DFT results

compound; space group; system; method; remark; E_form [eV atom⁻¹]; experimental value
HfN2Zr; P4/mmm; -; DFT-LDA; doubtful: it includes the strain energy of another functional's geometry; -2.4; -
Pb5Se3Te2; C2/m; -; DFT (PBE); -; -0.5; -
HfSnS4; C2/m; -; DFT (PBEsol); doubtful: it includes the strain energy of another functional's geometry; -1.0; -
silicon monophosphide (SiP); -; 2D sheet; r2SCAN meta-GGA; doubtful: it includes the strain energy of another functional's geometry; -0.2; -
STe2Zr3; R32; -; PET-MAD-S 1.6 (machine-learned potential); -; -1.2; -
Sc4Al3GaO12; R3; -; SevenNet-l3i5 (machine-learned potential); -; -3.0; -
Pt2Ni2Si3Ge; I4mm; -; DFT (PBE); doubtful: it includes the strain energy of another functional's geometry; -0.4; -
MoB4; Immm; -; DFT-LDA; doubtful: it includes the strain energy of another functional's geometry; -0.2; -
Al5CoNi2PtRu; Amm2; -; PET-OMat-S (machine-learned potential); -; -0.7; -
WMoGeSi3; Amm2; -; DFT (PBEsol); -; -0.4; -
marcasite-type RuTe2; Pnnm; -; PET-OMat-S (machine-learned potential); -; -0.3; RuTe2 (pyrite type, Pa-3): formation enthalpy = -179 kJ/mol (298 K)
BiLa2; I4/mmm; -; AM05; -; -0.8; -
MgO3Zn2; C2/m; -; SevenNet-l3i5 (machine-learned potential); -; -1.8; -
rock-salt ScN; Fm-3m; -; rev-vdW-DF2; doubtful: it includes the strain energy of another functional's geometry; -2.2; formation enthalpy = -75 kcal/mol, or -1.63 eV/atom (298 K)
Ag4BrClI2; I4mm; 2D sheet, 1-layer; MACE-MPA-0+D3(BJ) (machine-learned potential); -; -0.4; -
In3S4Sb3SeTe4; Cm; -; PBE+D3; -; -0.4; -
B2CaN6Zn5; I4/mmm; -; MACE-MPA-0 (machine-learned potential); -; -0.1; -
InGaSeTe; R3m; sheet, 1 layer; PBE+D3; doubtful: it includes the strain energy of another functional's geometry; -0.3; -
AlO6ScY2; P-6m2; -; r2SCAN+D3(BJ); -; -3.7; -
C2Pb3Si; P3m1; 2D sheet, 1-layer; DFT-LDA; doubtful: it includes the strain energy of another functional's geometry; 0.9; -
Hf2ZrS4Se2; C2/m; -; DFT-LDA; doubtful: it includes the strain energy of another functional's geometry; -1.6; -
alpha-PbO2-type titanium(IV) oxide; -; -; DFT (PBE); -; -3.0; TiO2 (phase not stated): formation enthalpy = -944.7 kJ/mol (298 K)
Ag2Li; P-3m1; -; rSCAN; doubtful: it includes the strain energy of another functional's geometry; -0.1; -
Al3As5Ga2; Imm2; -; SevenNet-l3i5 (machine-learned potential); -; -0.4; -
hafnium(IV) selenide (HfSe2); P21/c; -; DFT-LDA; doubtful: it includes the strain energy of another functional's geometry; -1.2; -
CuAu3; Pm-3m; -; PBE+D3; doubtful: it includes the strain energy of another functional's geometry; -0.1; CuAu3 (phase not stated): formation enthalpy = -16.1 kJ/mol (298 K)
AsGa3PSb; Cm; -; DFT (PBEsol); -; -0.2; -
Al5As3GaPSb2; Pm; -; vdW-DF-C09; doubtful: it includes the strain energy of another functional's geometry; -0.3; -
C8Hf7Zr; P4/mmm; -; PET-OMat-S (machine-learned potential); -; -1.0; -
As3Cd8P3Rb2; P2/m; -; DFT (PBE); -; -0.2; -
orthorhombic chromium monoboride; -; -; DFT (PBEsol); -; -0.6; formation enthalpy = -75.4 kJ/mol (orthorhombic)
K4ZnAsP; R3m; -; r2SCAN+D3(BJ); doubtful: it includes the strain energy of another functional's geometry; -0.6; -